DFT results

formula	space group	system	functional	remark	net spin moment [Bohr magnetons per atom]	experiment
VO2 (vanadium dioxide)	Cmcm, no. 63	-	PBEsol	-	0.3	-
VRuIrGa	F-43m, no. 216	-	vdW-DF-cx	-	0.2	-
MoRhCo2	P3m1	(11-20) surface, 4.0 Å film	r2SCAN+rVV10	-	1.1	-
V4SbSe8	F-43m	-	HISS	-	0.6	-
HfFe2Ge	Fm-3m	(110) surface, 8.4 Å film	r²SCAN	-	1.0	-
Cr2AsPS8	Cm	-	SCAN+rVV10	-	0.5	-
CoTeMoO6	P21212, no. 18	sheet, 2 layers	HISS	not the ground state	0.3	-
Fe2PtNi	R-3m	(11-20) surface, 7.8 Å film	HSE12s	-	2.0	-
V3S4 (trivanadium tetrasulfide)	C2/m, no. 12	-	TM	-	0.3	-
CoPd4Al5	P4/mmm, no. 123	(1 0 1) slab, 8.7 Å film	PBEsol	-	0.0	-
BaMn3As3	P63/m, no. 176	(0001) slab, 8.2 Å film	PBEsol	-	0.1	-
LiRaFeF6	P312	(11-20) surface, 5.3 Å film	r²SCAN	-	0.6	-
Co3Zn	R-3m	-	HISS	-	1.4	-
ZrNb2CrC4	R3m, no. 160	(11-20) slab, 6.3 Å film	r²SCAN	doubtful	0.1	-
Co5Pd3	R3m	(11-20) surface, 3.9 Å film	r²SCAN	-	1.4	-
MnCo4Ni4	-	(100) film, about 11 Å thick (on the ordered crystal's own axes), with Pt for the outermost Ni	HSE06	-	1.6	-
Ca2MnN3	P-1	(001) surface, 5.8 Å film	r²SCAN	-	0.2	-
Nb2MoCo	Fm-3m, no. 225	-	optPBE-vdW	-	0.3	-
WTi3O8	Immm, no. 71	(0 1 0) slab, 9.8 Å film	r²SCAN	-	0.2	-
cubic SRO	Pm-3m, no. 221	-	MS2	-	0.4	SrRuO3 (orthorhombic perovskite, Pnma): saturation moment per atom 0.28 μB
CsInVCl6	P312, no. 149	-	PBEsol	not the ground state	0.3	-
Fe2Pt2Ni3	I4/mmm, no. 139	(0 0 1) slab, 12.4 Å film	BLYP+SOC	-	1.2	-
BaVRuO6	P312	(11-20) surface, 5.1 Å film	HSE12	not the ground state	0.1	-
MoBiF6	R-3, no. 148	-	HISS	-	0.4	-